Computed values

## LaPt₄Ag [F4̄3m, No. 216], substitutional In impurity at the Ag site, 1 out of 8
DFT (PBEsol) results
density of electronic states g(E) within roughly 0.4 eV on either side of the Fermi level: 0.540 states/eV per atom

## Ti₂TaMn₃(110) slab [P4/mmm, No. 123], slab thickness = 8.4 Å
DFT (r2SCAN) results
remark: doubtful
average nearest-neighbor distance: 2.587 Å
slab thickness between the outermost nuclei: 6.818 Å
minimum nearest-neighbour distance: 2.576 Å

## Hf₃Si₂ [P4/mbm, No. 127], substitutional Cd impurity at the Hf site (6-fold site), 1 out of 18
DFT (r2SCAN) results
density of electronic states g(E) within roughly 0.4 eV on either side of the Fermi level: 0.535 states/eV per atom

## ScHfZn₂(110) slab [Fm3̄m, No. 225], slab thickness = 4.6 Å
DFT (LDA) results
remark: doubtful: it includes the strain energy of another functional's geometry
surface energy per unit area: 1.89 J m-2